DFT results

Within r2SCAN meta-GGA, a neutral N vacancy (site 5 of 8) in Sc3In3Ga2N8 (space group Cm) (supercell of 48 atoms) is found to have a mean outward shift of the defect site's first shell of neighbours of 0.039 Å and a largest shift of a host atom of 0.165 Å.
Within r2SCAN meta-GGA, a neutral Nb vacancy in FeNbF6 (space group Fm-3m) (supercell of 32 atoms) is found to have a mean outward shift of the defect site's first shell of neighbours of 0.244 Å and a largest shift of a host atom of 0.244 Å.
Within r2SCAN meta-GGA, a neutral Ga-on-Al antisite in InGa3Al2P6 (space group C222) (24-atom cell) is found to have a mean outward shift of the defect site's first shell of neighbours of 0.000 Å and a largest shift of a host atom of 0.005 Å.
Within r2SCAN meta-GGA, a neutral Zn vacancy (site 2 of 3) in MgCd2Zn3Te6 (space group Pmm2) (supercell of 24 atoms) is found to have a mean outward shift of the defect site's first shell of neighbours of -0.109 Å and a largest shift of a host atom of 0.146 Å.
A neutral Cd vacancy (site 1 of 2) in MgCd3Te4 (space group I-42m) (40-atom cell) was studied in r2SCAN meta-GGA, where its mean outward shift of the defect site's first shell of neighbours equals -0.229 Å and its largest shift of a host atom equals 0.231 Å.
A neutral Y vacancy in Y2Ge2Bi (space group P4/mbm) (supercell of 30 atoms) was studied in r2SCAN meta-GGA, where its mean outward shift of the defect site's first shell of neighbours equals 0.004 Å and its largest shift of a host atom equals 0.060 Å.
A neutral Sn-on-Cu antisite in Cu4Zn8Sn (space group C2/m) (26-atom cell) was studied in r2SCAN meta-GGA, where its mean outward shift of the defect site's first shell of neighbours equals 0.140 Å and its largest shift of a host atom equals 0.231 Å.
Within r2SCAN meta-GGA, a neutral Pd vacancy (next to 7 Ga, 1 Hf and 6 Pd) in HfPd3Ga2 (space group P-3m1) (36-atom cell) is found to have a mean outward shift of the defect site's first shell of neighbours of -0.041 Å and a largest shift of a host atom of 0.200 Å.
A neutral Cr-on-Co antisite in Nb2Cr3Co (space group R-3m) (24-atom cell) was studied in DFT (PBEsol), where its mean outward shift of the defect site's first shell of neighbours equals 0.008 Å and its largest shift of a host atom equals 0.014 Å.
Within DFT (PBEsol), a neutral Lu vacancy in LuScCu2O2Se2 (space group P4mm) (supercell of 32 atoms) is found to have a mean outward shift of the defect site's first shell of neighbours of 0.120 Å and a largest shift of a host atom of 0.172 Å.
Within r2SCAN meta-GGA, a neutral C-on-S antisite defect in Nb4SnC2S (space group P-6m2) (supercell of 32 atoms) is found to have a mean outward shift of the defect site's first shell of neighbours of -0.182 Å and a largest shift of a host atom of 0.183 Å.
A neutral Te vacancy in PtGeTe (space group Pca2_1) (supercell of 24 atoms) was studied in r2SCAN meta-GGA, where its mean outward shift of the defect site's first shell of neighbours equals 0.086 Å and its largest shift of a host atom equals 0.211 Å.
Within r2SCAN meta-GGA, a neutral Au-on-vanadium antisite defect in Hf2VAuC (space group P4/mmm) (supercell of 30 atoms) is found to have a mean outward shift of the defect site's first shell of neighbours of 0.072 Å and a largest shift of a host atom of 0.072 Å.
Within r2SCAN meta-GGA, a neutral Ca-on-Au antisite defect in Ca2Pd3Au (space group R-3m) (supercell of 24 atoms) is found to have a mean outward shift of the defect site's first shell of neighbours of -0.001 Å and a largest shift of a host atom of 0.147 Å.
Within r2SCAN meta-GGA, a neutral Zn vacancy in Ti2ZnSn (space group P4/mmm) (32-atom cell) is found to have a mean outward shift of the defect site's first shell of neighbours of -0.013 Å and a largest shift of a host atom of 0.040 Å.
A neutral Pt vacancy (site 3 of 4) in CrPt9Cu2 (space group P4/mmm) (supercell of 48 atoms) was studied in DFT (PBEsol), where its mean outward shift of the defect site's first shell of neighbours equals -0.047 Å and its largest shift of a host atom equals 0.052 Å.